Simulation summary

We ran r2SCAN+U on Cu3Cr4P6O24 (P-1, no. 2) and found that its formation energy is -2.2 eV/atom.

We ran DFT-r2SCAN on Rh6MoNb (P-6m2, no. 187) and found that its elastic constant (C11) is 484 GPa, its elastic constant (C12) is 179 GPa, its elastic constant (C13) is 176 GPa, its elastic constant (C33) is 541 GPa and its elastic constant (C44) is 122 GPa.

When LiNi2TeO6 (R3) is calculated with r2SCAN+U, the nearest neighbours (Te–O) is 1.92 Å, the nearest neighbours (Ni–O) is 1.95 Å and the nearest neighbours (Li–O) is 2.00 Å.

We ran DFT-r2SCAN on Mo6W2Nb3Ta (Immm, no. 71) and found that its theoretical band gap is 0.0 eV.

When V2TiC2 (R-3m, no. 166) is calculated with DFT-r2SCAN, the mean Bader charge (Ti) is 1.70 e, the mean Bader charge (V) is 0.95 e and the mean Bader charge (C) is -1.80 e.

When CuPd4Y2As3 (P-4m2, no. 115) is calculated with DFT-r2SCAN, the plasma frequency is 3.71 eV, the rms Fermi velocity is 4.85 ×10⁵ m/s, the resistivity times mean free path is 18.7 ×10⁻¹⁶ Ω m², the lowest plasma frequency is 2.94 eV, the highest plasma frequency is 4.03 eV and the resistivity times mean free path along best axis is 15.7 ×10⁻¹⁶ Ω m².

We ran DFT-r2SCAN on Zn2Au4CuGe (R-3m, no. 166) and found that its mean Bader basin volume (Cu) is 11.3 Å³, its mean Bader basin volume (Au) is 19.8 Å³, its mean Bader basin volume (Zn) is 11.4 Å³ and its mean Bader basin volume (Ge) is 15.3 Å³.

When C44H26 (P-1) is calculated with r2SCAN+rVV10, the formation energy is 0.0 eV/atom.

When MnNiRh14 (P4/mmm) is calculated with DFT-r2SCAN, the mean Bader basin volume (Mn) is 9.8 Å³, the mean Bader basin volume (Ni) is 10.5 Å³ and the mean Bader basin volume (Rh) is 14.1 Å³.

When V3Co4Ga (P4/mmm) is calculated with DFT-r2SCAN, the reflectance (450 nm) is 58 %, the reflectance (550 nm) is 59 %, the reflectance (633 nm) is 59 % and the reflectance (650 nm) is 58 %.

We ran DFT-r2SCAN on Cu4ScY2Ge2Si2 (Immm, no. 71) and found that its interband ε2 (0.5 eV) is 40, its interband ε2 (0.75 eV) is 20, its interband ε2 (1 eV) is 16, its interband ε2 (1.25 eV) is 15, its interband ε2 (1.5 eV) is 17 and its interband ε2 (2 eV) is 20.

We ran r2SCAN+rVV10 on In7S10 (R32) and found that its shear modulus is 13.5 GPa, its Young's modulus is 33.5 GPa, its Poisson ratio is 0.24, its density is 4.18 g/cm³, its hydrostatic bulk modulus is 20.4 GPa and its universal anisotropy index is 0.38.